Calculations on a neutral Pb interstitial in Zr3PbO8 [I-42m] (24-atom cell, from the pure elements) with DFT-LDA (remark: doubtful: it includes the strain energy of another functional's geometry) yield a formation energy of 5.4 eV.

Calculations on a (10-10)-oriented surface of ZrNiAuAl [P-3m1] (3.7 Å film) with HISS+SOC yield a computed band gap of 0.0 eV.

Calculations on a P-for-As substitution in thortveitite-type dicalcium diarsenate (1 in 6) with DFT (PBEsol) (remark: doubtful: two programs disagree under PBEsol) yield a substitution energy of -3.8 eV.

With HSE06 hybrid DFT, we obtain for a Na-for-Nb substitution in fergusonite lutetium orthoniobate (1 in 4) a substitution energy of 12.7 eV.

With optB88-vdW, we obtain for TiTaRuAl5 [P4/mmm] a density of states within about 0.4 eV of the Fermi level of 0.657 states/eV per atom.

With DFT (PBEsol), we obtain for a (100)-oriented surface of CaRuP [P4/nmm] (12.1 Å film) a work function of 3.2 eV.

Calculations on a neutral N interstitial in HfN (hafnium(III) nitride) [P6_3/mmc] (36-atom cell, N-rich) with r2SCAN meta-GGA yield a formation energy of 3.0 eV.

Calculations on Hf substituting for Ga (6-fold site) in beta-Ga2O3 [C2/m] (1 in 12) with r2SCAN meta-GGA (remark: doubtful) yield a substitution energy of -2.5 eV.